compound & system & theory & remark & result \\
\hline
indium gallium oxide (amorphous, 1 In per 2 Ga) & O atom (bonded to 1 In and 2 Ga at 1.87 to 2.13 Å), defect-free, quenched sample 5 & r²SCAN & such values missed their lab check; a learned potential made the glass & nuclear quadrupole coupling constant C_Q of ¹⁷O 5.19 MHz; quadrupolar asymmetry parameter ηQ 0.38 \\
amorphous Ga-Zn oxide (Ga:Zn = 2:1) & O atom (bonded to 1 Ga and 2 Zn at 1.82 to 1.92 Å), defect-free, quenched sample 4 & r²SCAN & such values missed their lab check; a learned potential made the glass; the sign means little, as η is near 1 & nuclear quadrupole coupling constant C_Q of ¹⁷O 4.06 MHz; quadrupolar asymmetry parameter ηQ 0.98 \\
indium gallium oxide (amorphous, 3 In per 1 Ga) & O atom (bonded to 3 In; 2.14 Å from the defect) at interstitial H (charge +1; as a hydroxyl; nearest metals In at 2.5 Å, In at 2.7 Å, In at 2.9 Å, In at 3.0 Å and In at 3.1 Å) & LAK on r2SCAN geometries & such values missed their lab check; a learned potential made the glass & nuclear quadrupole coupling constant C_Q of ¹⁷O 3.84 MHz \\
gallium zinc oxide (amorphous, 5 Ga per 1 Zn) & O atom (bonded to 3 Ga; 3.92 Å from the defect) at interstitial H (charge -1; as a hydroxyl; nearest metals Ga at 2.4 Å, Ga at 2.6 Å, Zn at 2.6 Å, Ga at 2.7 Å and Zn at 2.9 Å) & r²SCAN & such values missed their lab check; a learned potential made the glass; metals trap two of the electrons; includes a lasting rearrangement of the glass; the sign means little, as η is near 1 & nuclear quadrupole coupling constant C_Q of ¹⁷O 5.27 MHz; quadrupolar asymmetry parameter ηQ 0.96 \\
indium gallium oxide (amorphous, 1 In per 5 Ga) & O atom (bonded to 2 In and 1 Ga; 2.81 Å from the defect) at an O vacancy holding one H (charge -1; as H on metal; the missing O was bonded to 3 Ga; nearest metals Ga at 2.0 Å, Ga at 2.2 Å, Ga at 2.2 Å, Ga at 3.4 Å and In at 3.5 Å) & HSE06 on r2SCAN geometries & such values missed their lab check; a learned potential made the glass; it may ionize in a larger cell; metals trap two of the electrons, and in HSE06 such forms are almost never as stable as charge +1 & nuclear quadrupole coupling constant C_Q of ¹⁷O 5.56 MHz \\
amorphous In-Ga-Zn oxide (In:Ga:Zn = 5:1:6) & O atom (bonded to 2 In and 2 Zn; 2.89 Å from the defect) at interstitial H (charge +1; as a hydroxyl; nearest metals Zn at 2.4 Å, Zn at 2.4 Å, In at 2.6 Å, Ga at 2.7 Å and In at 2.9 Å) & r²SCAN & such values missed their lab check; a learned potential made the glass & nuclear quadrupole coupling constant C_Q of ¹⁷O 3.22 MHz; quadrupolar asymmetry parameter ηQ 0.86 \\
indium gallium oxide (amorphous, 2 In per 1 Ga) & O atom (bonded to 4 In at 2.13 to 2.45 Å), defect-free, quenched sample 7 & r²SCAN & such values missed their lab check; a learned potential made the glass & nuclear quadrupole coupling constant C_Q of ¹⁷O 1.53 MHz; quadrupolar asymmetry parameter ηQ 0.39 \\
amorphous In-Zn oxide (In:Zn = 1:2) & O atom (bonded to 2 In and 2 Zn; 2.97 Å from the defect) at an O vacancy holding one H (charge +1; as H on metal; the missing O was bonded to 2 In and 2 Zn; nearest metals Zn at 2.0 Å, In at 2.1 Å, Zn at 2.1 Å, In at 2.5 Å and Zn at 2.9 Å) & r²SCAN & such values missed their lab check; a learned potential made the glass & nuclear quadrupole coupling constant C_Q of ¹⁷O -2.34 MHz; quadrupolar asymmetry parameter ηQ 0.65 \\
amorphous In-Ga-Zn oxide (In:Ga:Zn = 1:3:2) & O atom (bonded to 2 Ga and 1 Zn; 3.76 Å from the defect) at an O vacancy (charge +2; the missing O was bonded to 1 In, 2 Ga and 1 Zn; nearest metals In at 2.1 Å, Zn at 2.3 Å, Ga at 2.4 Å, Ga at 2.4 Å and In at 2.8 Å) & r²SCAN & such values missed their lab check; a learned potential made the glass & nuclear quadrupole coupling constant C_Q of ¹⁷O -4.73 MHz; quadrupolar asymmetry parameter ηQ 0.61 \\
indium gallium oxide (amorphous, 1 In per 1 Ga) & O atom (bonded to 2 In and 1 Ga; 2.71 Å from the defect) at an O vacancy (charge +2; the missing O was bonded to 3 In and 1 Ga; nearest metals In at 2.4 Å, In at 2.5 Å, Ga at 2.7 Å, In at 2.7 Å and Ga at 3.2 Å) & HSE06 on r2SCAN geometries & such values missed their lab check; a learned potential made the glass; the structure isn't a minimum in HSE06 & nuclear quadrupole coupling constant C_Q of ¹⁷O 4.27 MHz \\
indium zinc oxide (amorphous, 1 In per 5 Zn) & O atom (bonded to 1 In and 3 Zn at 1.94 to 2.11 Å), defect-free, quenched sample 3 & r²SCAN & such values missed their lab check; a learned potential made the glass; the sign means little, as η is near 1 & nuclear quadrupole coupling constant C_Q of ¹⁷O -2.19 MHz; quadrupolar asymmetry parameter ηQ 0.96 \\
amorphous mixed oxide of indium, gallium and zinc in the atomic proportions 1:4:1 & O atom (bonded to 1 Ga and 2 Zn; to 2 Ga and 2 Zn without the defect; 2.79 Å from the defect) at interstitial H (charge -1; as a hydroxyl; nearest metals Ga at 2.3 Å, Ga at 2.5 Å, Ga at 2.5 Å, Ga at 2.9 Å and In at 3.3 Å) & HSE06 on r2SCAN geometries & such values missed their lab check; a learned potential made the glass; metals trap two of the electrons, and in HSE06 such forms are almost never as stable as charge +1; includes a lasting rearrangement of the glass & nuclear quadrupole coupling constant C_Q of ¹⁷O 4.98 MHz \\
amorphous mixed oxide of indium, gallium and zinc in the atomic proportions 2:1:3 & O atom (bonded to 2 Ga and 1 Zn at 1.84 to 2.15 Å), defect-free, quenched sample 3 & r²SCAN & such values missed their lab check; a learned potential made the glass & nuclear quadrupole coupling constant C_Q of ¹⁷O -4.29 MHz; quadrupolar asymmetry parameter ηQ 0.57 \\
gallium zinc oxide (amorphous, 1 Ga per 2 Zn) & O atom (bonded to 1 Ga and 2 Zn; 3.75 Å from the defect) at an O vacancy holding one H (charge +1; as H on metal; the missing O was bonded to 1 Ga and 2 Zn; nearest metals Ga at 1.8 Å, Zn at 1.9 Å, Zn at 2.6 Å, Zn at 3.4 Å and Ga at 3.4 Å) & LAK on r2SCAN geometries & such values missed their lab check; a learned potential made the glass & nuclear quadrupole coupling constant C_Q of ¹⁷O 4.48 MHz \\
amorphous mixed oxide of indium, gallium and zinc in the atomic proportions 10:1:1 & O atom (bonded to 3 In and 1 Zn at 2.17 to 2.25 Å), defect-free, quenched sample 5 & HSE06 on r2SCAN geometries & such values missed their lab check; a learned potential made the glass & nuclear quadrupole coupling constant C_Q of ¹⁷O 4.00 MHz \\
amorphous mixed oxide of indium, gallium and zinc in the atomic proportions 1:2:1 & O atom (bonded to 3 Ga; 3.70 Å from the defect) at an O vacancy (charge 0; the missing O was bonded to 1 In, 1 Ga and 1 Zn; nearest metals Ga at 1.6 Å, Zn at 1.8 Å, In at 2.5 Å, Zn at 3.2 Å and Ga at 3.3 Å) & HSE06 on r2SCAN geometries & such values missed their lab check; a learned potential made the glass & nuclear quadrupole coupling constant C_Q of ¹⁷O 5.31 MHz \\
amorphous mixed oxide of indium, gallium and zinc in the atomic proportions 2:3:1 & O atom (bonded to 1 In, 1 Ga and 1 Zn; 2.18 Å from the defect) at interstitial H (charge +1; as a hydroxyl; nearest metals Zn at 2.5 Å, In at 2.7 Å, Zn at 2.7 Å, In at 2.8 Å and Ga at 3.1 Å) & r²SCAN & such values missed their lab check; a learned potential made the glass; includes a lasting rearrangement of the glass & nuclear quadrupole coupling constant C_Q of ¹⁷O 5.47 MHz; quadrupolar asymmetry parameter ηQ 0.44 \\
amorphous mixed oxide of indium, gallium and zinc in the atomic proportions 3:1:1 & O atom (bonded to 3 In and 1 Zn; 3.63 Å from the defect) at an O vacancy holding one H (charge -1; as H on metal; the missing O was bonded to 2 In and 2 Zn; nearest metals Zn at 1.8 Å, Zn at 1.9 Å, In at 2.1 Å, In at 2.6 Å and Zn at 3.7 Å) & HSE06 on r2SCAN geometries & such values missed their lab check; a learned potential made the glass; it may ionize in a larger cell; metals trap two of the electrons, and in HSE06 such forms are almost never as stable as charge +1 & nuclear quadrupole coupling constant C_Q of ¹⁷O 1.50 MHz \\
amorphous mixed oxide of indium, gallium and zinc in the atomic proportions 3:2:1 & O atom (bonded to 2 In and 2 Ga; 2.94 Å from the defect) at interstitial H (charge -1; as a hydroxyl; nearest metals Ga at 2.4 Å, In at 2.7 Å, Ga at 2.8 Å, Ga at 3.0 Å and Ga at 3.0 Å) & HSE06 on r2SCAN geometries & such values missed their lab check; a learned potential made the glass; metals trap two of the electrons, and in HSE06 such forms are almost never as stable as charge +1 & nuclear quadrupole coupling constant C_Q of ¹⁷O -3.71 MHz \\
gallium zinc oxide (amorphous, 1 Ga per 1 Zn) & O atom (bonded to 2 Ga and 1 Zn; 1.95 Å from the defect) at interstitial H (charge -1; as a hydroxyl; nearest metals Zn at 2.5 Å, Ga at 2.6 Å, Ga at 2.6 Å, Zn at 2.7 Å and Zn at 2.9 Å) & r²SCAN & such values missed their lab check; a learned potential made the glass; metals trap two of the electrons; the sign means little, as η is near 1 & nuclear quadrupole coupling constant C_Q of ¹⁷O 4.63 MHz; quadrupolar asymmetry parameter ηQ 0.96 \\
amorphous mixed oxide of indium, gallium and zinc in the atomic proportions 2:1:2 & O atom (bonded to 2 Ga and 1 Zn; 3.50 Å from the defect) at interstitial H (charge -1; as a hydroxyl; nearest metals Ga at 2.3 Å, Ga at 2.5 Å, Ga at 2.6 Å, Zn at 2.6 Å and In at 2.6 Å) & HSE06 on r2SCAN geometries & such values missed their lab check; a learned potential made the glass; metals trap two of the electrons, and in HSE06 such forms are almost never as stable as charge +1; includes a lasting rearrangement of the glass & nuclear quadrupole coupling constant C_Q of ¹⁷O 4.51 MHz \\
indium zinc oxide (amorphous, 2 In per 1 Zn) & O atom (bonded to 1 In and 3 Zn at 1.89 to 2.14 Å), defect-free, quenched sample 6 & HSE06 on r2SCAN geometries & such values missed their lab check; a learned potential made the glass & nuclear quadrupole coupling constant C_Q of ¹⁷O 2.15 MHz \\
amorphous In-Zn oxide (In:Zn = 1:3) & O atom (bonded to 1 In and 3 Zn; 2.56 Å from the defect) at an O vacancy holding one H (charge -1; as H on metal; the missing O was bonded to 1 In and 3 Zn; nearest metals In at 1.7 Å, Zn at 1.9 Å, Zn at 2.0 Å, Zn at 2.2 Å and Zn at 3.1 Å) & LAK on r2SCAN geometries & such values missed their lab check; a learned potential made the glass; it may ionize in a larger cell; metals trap two of the electrons, and in HSE06 such forms are almost never as stable as charge +1 & nuclear quadrupole coupling constant C_Q of ¹⁷O -1.50 MHz \\
amorphous Ga2O3 & O atom (bonded to 3 Ga; 3.34 Å from the defect) at interstitial H (charge +1; as a hydroxyl; nearest metals Ga at 2.3 Å, Ga at 2.4 Å, Ga at 2.7 Å, Ga at 2.7 Å and Ga at 3.0 Å) & LAK on r2SCAN geometries & such values missed their lab check; a learned potential made the glass & nuclear quadrupole coupling constant C_Q of ¹⁷O 5.23 MHz \\